At the revTPSS level, CaSnPbCl₆ (P312) (biaxially strained by +2.4% in the (0001) plane) shows a m_h* (harmonic average over directions) of 0.837 m₀.